Calculated properties

* CaTiO<sub>3</sub> crystallized in a perovskite lattice, (111) film at 0% biaxial strain, space group Pmn21, pseudocubic axes a ≤ b ≤ c: DFT-PBEsol (remark: not checked against measurements) unit-cell dimension a 3.788 angstrom, length of lattice vector b 3.820 angstrom, unit-cell edge length c 3.820 angstrom, unit-cell volume per formula unit (V/Z) 55.28 Å³, average bond angle at anions shared by neighboring octahedra 153.9 deg, largest absolute difference between a cell angle and 90° 0.5 deg
* non-crystalline SiO<sub>2</sub> with 4.1 surface OH groups per square nanometer, Mo(CO)6 adsorbed on a full inhibitor layer of acetic acid (bound by AcOH + OH* → C2H3O2* + H2O; 3.4 per nm²), less one molecule per cell,, 1.45 nm² cell, gas at 10 Pa: transition-state theory on ωB97M-V//r2SCAN+rVV10 (remark: not checked against measurements; one patch of a glass that a learned potential made; the slab has a lower form; with estimated vibrations) log₁₀ of the equilibrium fractional surface coverage of the undissociated molecule at 250 °C, reactions excluded -6.8
* Ru(0001)-(2×2)-O (0.25 ML, hcp sites), reaction HfCl4 → HfCl3* + Cl*, 1.01 nm² cell, gas at 10 Pa: transition-state theory on optB88-vdW//r2SCAN+rVV10 (remark: r2SCAN+rVV10 missed its lab check on sticking probabilities; the product can fall back, so it assumes a further step that takes 1 s) log₁₀ of the net reaction rate per surface site (s⁻¹) at 150 °C, side reactions ignored -1.0, log₁₀ of the net reaction rate per surface site (s⁻¹) at 250 °C, side reactions ignored -0.8, log₁₀ of the net reaction rate per surface site (s⁻¹) at 350 °C, side reactions ignored -0.7, log₁₀ of the net reaction rate per surface site (s⁻¹) at 450 °C, side reactions ignored -0.6
* alpha-SnO, Li interstitial defect (Li<sub>i</sub>): r2SCAN+rVV10 with HSE06 band edges (remark: a lower state may be missing; this method missed its lab check) most positive thermodynamically stable charge state 1 e, lowest stable defect charge state 0.00 e